TaWNi12Ga2 (I4/mmm, tetragonal)
functional: DFT-PBEsol
energy of formation: -0.32 eV per atom